Calculated properties

r2SCAN predicts that Ni₄LaGe₂(101) surface (I4/mcm) (7.8 Å thick) has a ⟨dNN⟩ of 2.406 angstrom, a slab thickness between the outermost nuclei of 6.985 angstrom and a min. internuclear distance of 2.306 angstrom.
r2SCAN predicts that SnPo(110) surface (F4̄3m) (7.6 Å thick) has a ⟨dNN⟩ of 3.056 angstrom, a slab thickness between the outermost nuclei of 5.188 angstrom and a min. internuclear distance of 3.027 angstrom.
PBEsol predicts that Pt₄La₃Ge₂(010) surface (C2/m) (8.6 Å thick) has a ⟨dNN⟩ of 2.614 angstrom, a slab thickness between the outermost nuclei of 7.076 angstrom and a min. internuclear distance of 2.434 angstrom.
PBEsol predicts that a (110) slab of InCuAuHf (~9 Å thick, outermost Cu replaced by Ni) has a ⟨dNN⟩ of 2.700 angstrom, a thickness d from the bottommost to the topmost atom of 7.278 angstrom and a substituent–host nearest-neighbor distance in the film of 2.593 angstrom.
r2SCAN predicts that the (110) surface of AgCu7 (P4/mmm) (3.7 Å film) has a ⟨dNN⟩ of 2.452 angstrom, a slab thickness between the outermost nuclei of 2.136 angstrom and a min. internuclear distance of 2.409 angstrom.
HSE06 predicts that Ga₄HgAs₄S(112̄0) surface (R3m) (4.0 Å thick) has a ⟨dNN⟩ of 2.397 angstrom, a slab thickness between the outermost nuclei of 2.813 angstrom and a min. internuclear distance of 2.392 angstrom.
r2SCAN gives VZrGe(001) surface (I4/mmm) (21.6 Å thick) a ⟨dNN⟩ of 2.651 angstrom, a slab thickness between the outermost nuclei of 19.13 angstrom and a min. internuclear distance of 2.615 angstrom.
r2SCAN predicts that TiZrN(100) surface (Pmn2₁) (6.3 Å thick) has a ⟨dNN⟩ of 2.037 angstrom, a slab thickness between the outermost nuclei of 4.715 angstrom and a min. internuclear distance of 1.912 angstrom.
HSE06 predicts that Zn₃S₂Se(110) surface (Cmc2₁) (11.3 Å thick) has a ⟨dNN⟩ of 2.316 angstrom, a slab thickness between the outermost nuclei of 11.15 angstrom and a min. internuclear distance of 2.224 angstrom.
PBEsol gives InCu₂Ho(110) surface (Fm3̄m) (4.6 Å thick) a ⟨dNN⟩ of 2.687 angstrom, a slab thickness between the outermost nuclei of 3.076 angstrom and a min. internuclear distance of 2.637 angstrom.
PBEsol predicts that a (010) slab of Au₄Ba₃ (~12 Å thick, outermost Au replaced by Ag) has a ⟨dNN⟩ of 3.004 angstrom, a thickness d from the bottommost to the topmost atom of 9.389 angstrom and a substituent–host nearest-neighbor distance in the film of 2.806 angstrom.
r2SCAN gives the (110) surface of Ta3Ag2 (I4/mmm) (4.7 Å film) a ⟨dNN⟩ of 2.666 angstrom, a slab thickness between the outermost nuclei of 2.600 angstrom and a min. internuclear distance of 2.597 angstrom.
r2SCAN gives the (100) surface of La4Sn2O (I4/mmm) (7.2 Å film) a ⟨dNN⟩ of 2.889 angstrom, a slab thickness between the outermost nuclei of 5.446 angstrom and a min. internuclear distance of 2.398 angstrom.
HSE06 gives Al₂GaN₃(100) surface (C2/m) (6.2 Å thick) a ⟨dNN⟩ of 2.018 angstrom, a slab thickness between the outermost nuclei of 4.113 angstrom and a min. internuclear distance of 1.970 angstrom.
r2SCAN gives the (110) surface of NbMo2 (I4/mmm) (9.0 Å film) a ⟨dNN⟩ of 2.661 angstrom, a slab thickness between the outermost nuclei of 6.779 angstrom and a min. internuclear distance of 2.622 angstrom.
r2SCAN predicts that the (100) surface of BaIrGe (P4/nmm) (4.2 Å film) has a ⟨dNN⟩ of 2.620 angstrom, a slab thickness between the outermost nuclei of 3.119 angstrom and a min. internuclear distance of 2.398 angstrom.
r2SCAN gives RhZrAs(110) surface (F4̄3m) (6.4 Å thick) a ⟨dNN⟩ of 2.556 angstrom, a slab thickness between the outermost nuclei of 4.375 angstrom and a min. internuclear distance of 2.502 angstrom.
r2SCAN predicts that the (11-20) surface of BaRhTeO6 (P312) (7.8 Å film) has a ⟨dNN⟩ of 1.969 angstrom, a slab thickness between the outermost nuclei of 7.307 angstrom and a min. internuclear distance of 1.797 angstrom.
r2SCAN predicts that CuNb₂(101) surface (I4/mcm) (13.3 Å thick) has a ⟨dNN⟩ of 2.574 angstrom, a slab thickness between the outermost nuclei of 11.82 angstrom and a min. internuclear distance of 2.420 angstrom.
r2SCAN predicts that the (110) surface of WRu3CoSi5 (P4mm) (6.2 Å film) has a ⟨dNN⟩ of 2.439 angstrom, a slab thickness between the outermost nuclei of 4.324 angstrom and a min. internuclear distance of 2.260 angstrom.
r2SCAN predicts that μ-phase Ni₇Ta₆(101̄1) surface (8.2 Å thick) has a ⟨dNN⟩ of 2.501 angstrom, a slab thickness between the outermost nuclei of 7.463 angstrom and a min. internuclear distance of 2.366 angstrom.
r2SCAN predicts that NiTiSi₂(100) surface (P4/nmm) (10.7 Å thick) has a ⟨dNN⟩ of 2.391 angstrom, a slab thickness between the outermost nuclei of 9.230 angstrom and a min. internuclear distance of 2.179 angstrom.
r2SCAN gives InCuAg₂S₄(100) surface (I4̄) (8.4 Å thick) a ⟨dNN⟩ of 2.302 angstrom, a slab thickness between the outermost nuclei of 9.053 angstrom and a min. internuclear distance of 2.074 angstrom.
r2SCAN gives BiAgSr(001) surface (P4/nmm) (7.5 Å thick) a ⟨dNN⟩ of 3.137 angstrom, a slab thickness between the outermost nuclei of 4.393 angstrom and a min. internuclear distance of 3.067 angstrom.
r2SCAN gives In₈Mg(001) surface (I4/mmm) (7.3 Å thick) a ⟨dNN⟩ of 3.151 angstrom, a slab thickness between the outermost nuclei of 5.024 angstrom and a min. internuclear distance of 3.117 angstrom.
r2SCAN+D3(BJ) predicts that an isolated sheet of WNbS₂Se₂ (C2/m) (1 layer thick) has a ⟨dNN⟩ of 2.457 angstrom, a thickness d from the bottommost to the topmost atom of 3.425 angstrom, an a-axis length of 3.328 angstrom and a unit cell dimension b of 5.755 angstrom.
r2SCAN predicts that YMg₅Ba₄(110) surface (P4/mmm) (8.7 Å thick) has a ⟨dNN⟩ of 3.532 angstrom, a slab thickness between the outermost nuclei of 6.429 angstrom and a min. internuclear distance of 3.158 angstrom.
r2SCAN+D3(BJ) predicts that an isolated sheet of CrV₂S₆ (C2/m) (1 layer thick) has a ⟨dNN⟩ of 2.343 angstrom, a thickness d from the bottommost to the topmost atom of 2.888 angstrom, an a-axis length of 3.260 angstrom and a unit cell dimension b of 17.04 angstrom.
PBEsol predicts that the (11-20) surface of Co6Pd (R-3m) (3.8 Å film) has a ⟨dNN⟩ of 2.314 angstrom, a slab thickness between the outermost nuclei of 2.820 angstrom and a min. internuclear distance of 2.203 angstrom.
r2SCAN predicts that Bi₂Rh₂Sr(010) surface (P2₁/m) (4.7 Å thick) has a ⟨dNN⟩ of 2.689 angstrom, a slab thickness between the outermost nuclei of 3.302 angstrom and a min. internuclear distance of 2.634 angstrom.
r2SCAN gives the (110) surface of YZrZn2 (Fm-3m) (9.6 Å film) a ⟨dNN⟩ of 2.891 angstrom, a slab thickness between the outermost nuclei of 7.569 angstrom and a min. internuclear distance of 2.834 angstrom.
HSE06 predicts that PdCsBr₃(010) surface (C2/m) (5.4 Å thick) has a ⟨dNN⟩ of 2.684 angstrom, a slab thickness between the outermost nuclei of 3.457 angstrom and a min. internuclear distance of 2.421 angstrom.